Simulation summary

According to PBEsol, monoclinic CoMoGe₂(100) surface (space group P2₁) (slab thickness = 14.5 Å) has a surface energy of 1.82 J/m².
According to PBE, the (0001) surface of akimotoite (MgSiO3) (space group R-3) (18.3 Å film) has a surface energy of 0.98 J/m².
According to MACE-MPA-0 (machine-learned potential), monoclinic RuNiSi₂(001) surface (space group P2₁) (slab thickness = 13.7 Å) has a surface energy of 1.60 J/m².
According to PBEsol, Heusler LiPd₂Ga(110) surface (space group Fm-3m) (slab thickness = 10.5 Å) has a surface energy of 1.24 J/m².